We ran HSE on CsAlAsH (P3m1) and found that its lattice parameter along the a axis is 4.145 Å, its lattice constant c is 6.680 Å, its density ρ is 3.940 g/cc, its average nearest-neighbor distance is 2.152 Å, its minimum first-shell distance around As is 2.506 Å and its d_max from As to its first coordination shell is 2.506 Å.
We ran r2SCAN+rVV10 on molybdenum diselenide (C2/m) (+0.75% (100) biaxial strain) and found that its lattice parameter along the a axis is 13.81 Å, its b is 3.320 Å, its lattice constant c is 5.977 Å, its density ρ is 6.636 g/cc, its average nearest-neighbor distance is 2.539 Å and its minimum first-shell distance around Mo is 2.504 Å. In experiments on unstrained MoSe2 (hexagonal, P63/mmc), the density is 6.9 g/cm³ (298 K).